Computed values

At the DD-RSH-CAM level, an interstitial Zn atom in B3 aluminium antimonide shows a distance from the Zn atom to its nearest neighbour, Sb (charge +2) of 2.65 Å, a distance from the Zn atom to its nearest neighbour, Al (charge +1) of 2.74 Å and a distance from the Zn atom to its nearest neighbour, Al (charge 0) of 2.70 Å.